* α-cristobalite SiO$_{2}$(101) with a surface chlorine density of 4.9 nm⁻², etch step (*O)3SiCl + HF(g) + H2O(g) → (*O)2SiClF + *OH + H2O(g) (HF breaking the Si-O back bond, with H2O as the proton's relay), computational cell spanning 1.63 nm² in the surface plane: rev-vdW-DF2//r²SCAN+rVV10 (remark: r2SCAN+rVV10 missed its lab check on barriers) intrinsic activation barrier (referenced to the adsorbed reactants) 1.01 eV, E(TS) − E(separated reactants) 0.27 eV